Simulation summary

| formula | space group | theory | calculated electronic band gap [eV] |
|---|---|---|---|
| Pt-Cu-In compound Pt₉CuIn₂ | No. 123 | r2SCAN | 0.00 |